Computed values

1. SrCu2SiS4 (I-42m): r2SCAN bulk modulus B0 65 GPa
2. C4H6N2O6 (P-1): r2SCAN+rVV10 bulk modulus B0 21 GPa
3. La5RhSe4 (I4/mmm): r2SCAN+rVV10 bulk modulus B0 72 GPa
4. Sc4GeTeSe2 (P2/m): r2SCAN bulk modulus B0 78 GPa